CoOF (P41212), spins up-up-down-down / r2SCAN / magnetic moment 0.00 μB/atom